Computed values

## NH₂N(a) → NHN(a) + H(a) on the Ir(100) facet
RPBE//rev-vdW-DF2 results
intrinsic activation energy of the surface step, from the adsorbed reactant: 0.90 eV

## gaseous CrOBr, name: bromooxochromium
G0W0@ωB97X-D3(BJ)//ωB97X-D3(BJ) results
remark: not checked against measurements
IE of occupied level 7, numbered from the top with degenerate levels merged: 11.9 eV
IE of occupied level 8, numbered from the top with degenerate levels merged: 12.1 eV
IE of occupied level 9, numbered from the top with degenerate levels merged: 13.2 eV
IE of occupied level 10, numbered from the top with degenerate levels merged: 13.3 eV
IE of occupied level 11, numbered from the top with degenerate levels merged: 13.6 eV
IE of occupied level 12, numbered from the top with degenerate levels merged: 14.3 eV

## monoclinic hafnium oxide, vacancy-H pair (V(Hf)–Hᵢ), overall spin moment 1 μB when the defect charge is -2, 0 μB when it is -3
HISS results
remark: one charge is never the lowest (negative U); the host also self-traps holes; such barriers missed their lab check, and real ones can be far lower
nonradiative hole capture barrier in the Marcus approximation, charge state -3 before capture: 0.04 eV

## a-In-Ga-O (cation ratio In:Ga = 2:1), mean spectrum of 8 random O atoms, defect-free quenched configuration #2, spectral broadening 1 eV, measured ZnO peak used as the energy calibration standard
LAK with a full core hole on r2SCAN geometries results
remark: such values missed their lab check; a learned potential made the glass
oxygen K-edge XAS onset (0.25 Mb cross-section threshold): 531.94 eV
intensity-weighted mean energy of the O K-edge absorption (528–548 eV): 538.48 eV
energy position of peak 1 of 2 in the O K-edge X-ray absorption near-edge structure: 534.5 eV
energy position of oxygen K-edge XANES peak 2 of 2: 538.4 eV

## Si vacancy near the interface of HfO₂/SiO₂ on (001)-oriented Si, at a depth of 4.4 Å in the Si from interface 1, between its upper (001) surface and SiO₂, site bound to 4 Si
HSE06 hybrid DFT results
remark: one site in one model; a nearby site is lower; a lower state of another sort isn't counted; a broken-symmetry spin state; this method missed its lab check
effective correlation energy U_eff at charge state 0: 0.50 eV

## Ge(111) covered by 1 ML H (one per top Ge atom), etch step (*Ge)SiCl3 + Cl(g) → *Ge• + SiCl4(g) (Cl• breaking the last Si-Ge back bond, from the Si side), 1.25 nm² supercell
RPBE//r2SCAN+rVV10 results
remark: not checked against measurements; its electronic state is in doubt
desorption energy of the product molecule: -0.16 eV

## β-Si3N4(0001) with 6.0 NH2 and 6.0 NH per nm², reaction N-H* + Cu(hfac)(vtms) → N-Cu(vtms)* + Hhfac (first ligand exchange; vtms = vinyltrimethylsilane), 1.50 nm² cell
r2SCAN+rVV10 results
remark: this method missed its lab check on barriers; the saddle may be that of another motion
activation energy Ea measured from the adsorbed state: 2.04 eV
TS energy relative to isolated reactants: 0.68 eV
reverse activation barrier Ea,r with respect to the adsorbed products: 0.05 eV
effective activation barrier E_eff (maximum height of any state above any preceding state, desorption included): 2.67 eV

## magnesium oxide (Fm3̄m, No. 225), N-Ti pair (N(O)–Ti(Mg)), charge -1, spin 1, about C2 symmetry, nucleus: O with 6 Mg at 2.06 to 2.14 Å, 4.71 Å from the atom with the most spin, mean of 2 alike
DD-PBE0 on HSE06 geometries results
isotropic hyperfine parameter a for ¹⁷O: -0.76 MHz
electron–nuclear dipolar coupling constant T for ¹⁷O (A∥ = A_iso + 2T): -0.15 MHz
¹⁷O quadrupolar coupling constant CQ: 0.46 MHz
N↑ − N↓ in the atom's Voronoi cell: 0.001 electrons

## a-Ga-Zn-O (cation ratio Ga:Zn = 2:1), Ga atom (bonded to 4 O at 1.80 to 1.89 Å), quenched, defect-free, sample ID 4
LAK on r2SCAN geometries results
remark: such values missed their lab check; a learned potential made the glass; the sign means little, as η is near 1
C_Q (e²qQ/h) of ⁷¹Ga: -13.3 MHz

## intermediate species in the vapor-phase ligand exchange of Ga(C₂H₅)₂F with Zn(C₂H₅)₂ producing Ga(C₂H₅)₃ and Zn(C₂H₅)F, singlet state, after bond formation but before bond cleavage
ωB97X-D3(BJ) results
S − ΣS(free reactants) at 298 K, 1 bar: -195.9 J/(mol K)
Hirshfeld fragment charge (first reactant): -0.15 e

## non-crystalline Si₂N₂O, reaction Si-O + H2S → Si-SH + H-O of one molecule with one Si-O bond, scissile bond of 1.63 Å chosen to give a low-energy transition structure, attacked Si center bearing 3 O and 1 N, departing O 2-fold coordinated by Si with a bond angle of 122°
r2SCAN+rVV10 results
remark: a learned potential made the glass; the attacked bond doesn't fully break
zero-point energy correction to the transition-state energy relative to the free gas and the empty glass: 0.00 eV
zero-point energy correction to the reaction energy (relative to the free gas and the empty glass): 0.16 eV

## Si₂H₆* → SiH₃SiH₂* + H* over RuSi(110) in the CsCl structure type, Ru/Si-terminated, carrying 6.2 CO/nm², supercell area of 0.97 nm²
rev-vdW-DF2 results
remark: this method missed its lab check on clean surfaces' barriers; the saddle has no imaginary mode on a rigid slab; any barrier to entering the layer is left out
Ea,app (from the gas-phase reactant): -0.52 eV

## reaction Ru(chd)(CO)3* + O* → Ru(cyclo[CH2CHCHCHCHCH])(CO)3* + OH* on Ru(10-15), chd: 1,3-cyclohexadiene
harmonic transition-state theory on optB88-vdW//rev-vdW-DF2 results
remark: the same calculation in rev-vdW-DF2 missed its lab check on barriers; the barrier may be far too high, as the path may not begin at the reactant's lowest pose
common logarithm of the rate constant of the forward reaction in s⁻¹ per site, at 200 °C and unit coverages: -6.7
common logarithm of the rate constant of the forward reaction in s⁻¹ per site, at 300 °C and unit coverages: -3.4
common logarithm of the rate constant of the forward reaction in s⁻¹ per site, at 400 °C and unit coverages: -1.1

## Re-doped 2H-WSe₂ (P63/mmc) with 2% of W sites substituted (3.2×10²⁰ cm⁻³), bulk vdW solid, neutral dopant array, undoped-host lattice parameters from r2SCAN+rVV10, site point group mm2, SOC off
TASK on r2SCAN+rVV10 geometries results
remark: not checked against measurements; another form is close in energy, and other methods may prefer it
calculated band center of the majority-spin Re d states within the gap relative to E_VBM: 0.91 eV
calculated lower edge of the majority-spin in-gap Re d band relative to the VBM: 0.88 eV
calculated upper edge of the majority-spin Re d in-gap level relative to the VBM: 0.93 eV
fractional occupation of the majority-spin Re d level within the gap: 100 %
fraction on Re of the majority-spin Re d level in the gap: 33 %

## H_i defect in amorphous In-Mg oxide, cation ratio In:Mg = 5:1, mean over O sites coordinated by 2 In and 2 Mg
r2SCAN meta-GGA results
remark: a learned potential made the glass; not checked against measurements
energy relative to the average O site, charge +1: -0.19 eV

## zircon-type hafnium silicate, Sc on the Hf site (Sc(Hf)), overall spin moment 1 μB when the defect charge is 0, 0 μB when it is -1
HISS results
remark: the same atoms are lower as another defect
ΔQ in the one-dimensional configuration coordinate diagram (0/-1): 3.03 amu^½ Å
maximum ionic displacement between the 0 and -1 charge states: 0.23 Å

## overall reaction WO₂Cl₂(g) + 3SiH₄(g) = W(s) + SiCl₂(g) + 2SiO(g) + 6H₂(g)
RPBE//rev-vdW-DF2 results
remark: this method missed its lab check, putting depositions too far uphill
electronic energy of reaction: 3.62 eV
Gibbs free energy of reaction at 200 °C and 1 bar partial pressure of each gas: 0.36 eV
Gibbs free energy of reaction at 300 °C and 1 bar partial pressure of each gas: -0.26 eV
Gibbs free energy of reaction at 400 °C and 1 bar partial pressure of each gas: -0.89 eV

## a-In-Zn-O (cation ratio In:Zn = 5:1), O atom (bonded to 1 In and 3 Zn; 3.85 Å from the defect) at interstitial H (charge +1; as a hydroxyl; nearest metals Zn at 2.4 Å, In at 2.6 Å, Zn at 2.7 Å, In at 2.7 Å and In at 2.8 Å)
r2SCAN meta-GGA results
remark: such values missed their lab check; a learned potential made the glass; the sign means little, as η is near 1
¹⁷O quadrupolar coupling constant C_Q: -2.86 MHz
electric field gradient asymmetry parameter: 0.90

## short-circuited Pt(111)/Hf₀.₅Zr₀.₅O₂(111)/Pt(111) capacitor with the film in the ferroelectric Pca2_1 phase, 6 cation planes thick, ordered alloy, fcc Pt strained to fit the film, abrupt single-domain model, polarization counted from cubic fluorite, with Y in place of all the outermost cations and 1/2 O removed for each outermost cation at its top interface, polarized away from the top interface, at the interface that the polarization points away from
r2SCAN+rVV10 results
remark: not checked against measurements; the film reconstructed here
distance between the film's outermost cation plane and the first electrode plane: 2.93 Å
Δz_buckling (first electrode layer): 0.39 Å
area-normalized Bader charge of the adjacent half-electrode: -0.58 e/nm²
mean Bader charge q_Bader of the film's outermost O: -1.20 e
maximum vertical offset Δz of the film's O from its outermost cations (positive toward the electrode): 1.02 Å

## α-cristobalite SiO2(101) with 4.9 single silanols per nm², band of the torsion of OH bonded to Si (one mode per cell) at the reacting site before the step O-HfBr3* + H → O-HfBr2* + HBr (earlier: HfBr4 binds at O-H and loses Br as HBr), 1.6 nm² cell
DFT (PBEsol) results
remark: not checked against measurements
infrared intensity per cell for polarization perpendicular to the surface: 1.8 km/mol

## gaseous InH2(hmds), name: (bis(trimethylsilyl)amido)dihydridoindium
G0W0@ωB97X-D3(BJ)//ωB97X-D3(BJ) results
remark: not checked against measurements
IE of occupied level 8, numbered from the top with degenerate levels merged: 13.8 eV
IE of occupied level 9, numbered from the top with degenerate levels merged: 14.1 eV
IE of occupied level 10, numbered from the top with degenerate levels merged: 14.5 eV
IE of occupied level 11, numbered from the top with degenerate levels merged: 15.3 eV
IE of occupied level 12, numbered from the top with degenerate levels merged: 16.2 eV
IE of occupied level 13, numbered from the top with degenerate levels merged: 21.9 eV

## O at a subsurface interstitial site of the C54-phase TiSi₂(131) surface terminated by both Si and Ti, axes a < b < c, the most weakly bound atom of an adsorbed layer of 5.4 O atoms/nm² (4 per cell), with the others left on the surface, most stable site 2.15 to 4.3 Å deep
rev-vdW-DF2 results
remark: this method missed its lab check on pure metals
relative energy (on-surface oxygen taken as zero): 2.51 eV

## gaseous LuMe2, name: dimethyllutetium
binary-encounter-Bethe (BEB) theory on G0W0 levels//ωB97X-D3(BJ) results
remark: not checked against measurements
total electron ionization (EI) cross-section maximum: 12.5 Å²
electron energy at the peak of the ionisation cross section: 69 eV

## C substituting for Si at the coincidence NiSi₂–TiN interface (Si-terminated NiSi₂(111), N-terminated TiN(111)), Si replaced by a solute atom 0.6 Å from the interface, coverage one solute per 0.88 nm², 7 and 12 surface cells matched, relative rotation 10.9°, TiN strained -2.8% and -2.8%
r2SCAN meta-GGA results
remark: not checked against measurements; an idealized interface, with no sites tried inside the TiN
segregation energy from its most stable form, off the lattice sites beside an empty Si site, in bulk NiSi2 (negative if bound): -1.39 eV

## O vacancy near the SiO₂/Si₀.₇₅Ge₀.₂₅(001) interface, with Si₀.₇₅Ge₀.₂₅ strained to Si, 2.0 Å into the amorphous SiO2 from interface 1, total charge 0, reaction: Si-Si + HF → Si-F + H-Si
RPBE + transition-state theory with a kT/h prefactor results
remark: one path at one site in one model; may include a change elsewhere in the stack; not checked against measurements
lg(kf/s⁻¹), ZPE-corrected, at 125 °C: 0.9
lg(kf/s⁻¹), ZPE-corrected, at 400 °C: 6.0
common logarithm of the zero-point-corrected back-reaction rate in s⁻¹ at 125 °C: -12.5
common logarithm of the zero-point-corrected back-reaction rate in s⁻¹ at 400 °C: -1.9

## a-InGaZnO (In:Ga:Zn = 1:3:2), 96 O atoms, quenched, defect-free, sample ID 8
r2SCAN meta-GGA results
remark: not checked against measurements; a learned potential made the glass
mean O 1s core-level binding-energy shift in the initial-state approximation for the 23 sites coordinated by 2 Ga and 1 Zn, referenced to the mean of all O sites: 0.10 eV
initial-state contribution to the oxygen 1s binding-energy shift, averaged over the 5 atoms bonded to 3 Ga and referenced to the average of all oxygen atoms: 0.41 eV
mean O 1s core-level binding-energy shift in the initial-state approximation for the 4 sites coordinated by 1 Ga and 2 Zn, referenced to the mean of all O sites: -0.22 eV
mean O 1s core-level binding-energy shift in the initial-state approximation for the 4 sites coordinated by 1 Ga and 3 Zn, referenced to the mean of all O sites: 0.08 eV
mean O 1s core-level binding-energy shift in the initial-state approximation for the 7 sites coordinated by 2 In and 1 Ga, referenced to the mean of all O sites: -0.11 eV
average O 1s binding energy of the 3 atoms bound to 2 In, 1 Ga and 1 Zn relative to that of all O atoms (initial-state approximation): -0.07 eV

## Li/P co-substituted wurtzite AlN with cation-site fractions of 8.33% Li and 8.33% P, stress-free, single Al₄₀Li₄P₄N₄₈ special quasirandom structure, collective polarization reversal through the hexagonal-BN-like intermediate
r2SCAN+rVV10 results
remark: not checked against measurements
ferroelectric switching energy barrier: 160.6 meV per formula unit
ΔE between final and initial polarization states, E_final − E_initial, with dopants kept on their original sites: 10.6 meV per formula unit
switched charge density along c divided by two (Ps): 134.7 μC cm⁻²

## t-phase Hf₀.₅Zr₀.₅O₂ (space group P42/nmc) with 6.25 cation% Al and 6.25 cation% Ta, coherent with the (001) plane of the polar phase at 0% biaxial strain, in its own most stable orientation, one SQS supercell (Hf₁₄Zr₁₄Al₂Ta₂O₆₄)
r2SCAN+rVV10 results
remark: the tetragonal cell is distorted, and is tetragonal only on average
cell volume per cation: 33.12 Å^3
in-plane film stress, averaged over the two in-plane directions (tensile > 0): -1.7 GPa

## O interstitial near the amorphous HfO₂/amorphous Al₂O₃ interface, layer: amorphous HfO₂, distance from interface 2: 4.4 Å, bonded atoms: 1 Hf + 2 O (charge +2), 3 Hf (charge -2)
HISS results
remark: one site in one model; shallow levels aren't counted
equilibrium charge state for EF = E_VBM of a-HfO₂: 2 e
thermodynamically stable charge state for EF at the a-HfO₂ CBM: -2 e

## hexagonal La2O3 (P-3m1), Ge on La's site, net spin 1 μB at charge 0 and 0 μB at charge -1, in a metastable form at charge 0
HSE06 hybrid DFT results
remark: one charge is never the lowest (negative U); such energies were too low in their lab check
vertical emission energy for radiative capture of an electron by the defect in charge state 0: 1.52 eV
vertical optical transition energy for electron ionization at q = -1: 4.10 eV

## a-InGaZnO (In:Ga:Zn = 10:1:1), O atom (bonded to 2 In and 1 Ga; 2.90 Å from the defect) at an O vacancy (charge 0; the missing O was bonded to 2 In and 1 Ga; nearest metals Ga at 1.5 Å, In at 1.6 Å, In at 2.3 Å, In at 3.2 Å and In at 3.5 Å)
r2SCAN meta-GGA results
remark: such values missed their lab check; a learned potential made the glass
¹⁷O quadrupolar coupling constant C_Q: 5.02 MHz
electric field gradient asymmetry parameter: 0.30

## F_O in amorphous In-Ga-Zn-O (In:Ga:Zn = 1:1:2), O site originally coordinated by two Zn at 1.97 and 2.07 Å and two In at 2.13 and 2.29 Å
HSE06 (relaxed in HSE06) results
remark: a learned potential made the glass; not checked against measurements; one site in one model
Fermi level, counted upwards from the conduction band minimum, at which the ion takes two electrons and parts into a neutral O vacancy and a distant ion (charge +1): 0.52 eV